formula	space group	system	theory	remark	result
MgZnW2O8	P2	+0.5% uniaxial strain along [001]	PBEsol	-	energy relative to the unstrained cell 0.147 meV/atom; uniaxial stress, positive in tension 1.051 GPa
Na3AgS2	Ibam, orthorhombic	(001) in-plane biaxial strain of +1%, no out-of-plane cell relaxation	SevenNet-l3i5 (machine-learned potential)	-	energy relative to the unstrained cell 0.921 meV/atom; mean in-plane stress, positive in tension 0.608 GPa
ordered InP0.8As0.2	R3m, rhombohedral	(0001) in-plane biaxial strain of +3%, no out-of-plane cell relaxation	GFN1-xTB (tight binding)	-	energy relative to the unstrained cell 20.71 meV/atom; mean in-plane stress, positive in tension 3.861 GPa
Ba2SrPbO	P4/mmm, tetragonal	(001) plane strained biaxially by +1.2%	PBEsol	doubtful	energy relative to the unstrained cell 1.769 meV/atom
IrCo	R-3m	-1% biaxial strain in the (0001) plane	MACE-MPA-0 (machine-learned potential)	-	energy relative to the unstrained cell 6.034 meV/atom; mean in-plane stress, positive in tension -7.658 GPa
ScAlO3	C2/m, monoclinic	(001) plane strained biaxially by +1.5%	rigid-ion Morse (force field)	-	energy relative to the unstrained cell 5.118 meV/atom; mean in-plane stress, positive in tension 5.087 GPa
Cr3Si-type Nb3Sb	-	uniaxial [110] strain of +2%	PBE	-	energy relative to the unstrained cell 4.581 meV/atom; uniaxial stress, positive in tension 3.943 GPa
Ni3Fe	R-3m	-3.6% uniaxial strain along [0001]	PET-OMat-S (machine-learned potential)	-	energy relative to the unstrained cell 11.99 meV/atom; uniaxial stress, positive in tension -9.877 GPa
MnFe2Ni9	P-3m1	-0.75% uniaxial strain along [1-100]	SevenNet-0 (machine-learned potential)	-	energy relative to the unstrained cell 0.318 meV/atom; uniaxial stress, positive in tension -1.208 GPa
ordered In0.8Ga0.2Bi	R3m, rhombohedral	(0001) plane strained biaxially by +1.5%	PBE	-	energy relative to the unstrained cell 3.136 meV/atom; mean in-plane stress, positive in tension 0.819 GPa
CsCl-type CoFe	-	(001) plane strained biaxially by +1%	SevenNet-l3i5 (machine-learned potential)	-	energy relative to the unstrained cell 0.213 meV/atom; mean in-plane stress, positive in tension 0.370 GPa
ordered Sn0.25Ge0.5625Si0.1875	P3m1, trigonal	uniaxial [0001] strain of +3%	PET-OMAD-S (machine-learned potential)	-	energy relative to the unstrained cell 7.238 meV/atom; uniaxial stress, positive in tension 3.080 GPa
Al2CTe	R3m, rhombohedral	uniaxial [1-100] strain of -1%	PBEsol	-	energy relative to the unstrained cell 0.562 meV/atom; uniaxial stress, positive in tension -1.131 GPa
Ge2CO2	-	freestanding sheet, +3% in-plane biaxial strain	PET-MAD-S 1.6 (machine-learned potential)	-	energy relative to the unstrained cell 17.74 meV/atom; mean in-plane stress, positive in tension 4.573 N/m
ZrTe5	Cmcm, orthorhombic	+3% [100] uniaxial strain, lateral dimensions fixed	PBE+D3(BJ)	-	energy relative to the unstrained cell 7.017 meV/atom; uniaxial stress, positive in tension 2.229 GPa
Mg5ZnO6	P31m, trigonal	(10-10) plane strained biaxially by +3%	r²SCAN	-	energy relative to the unstrained cell 12.20 meV/atom; mean in-plane stress, positive in tension 5.892 GPa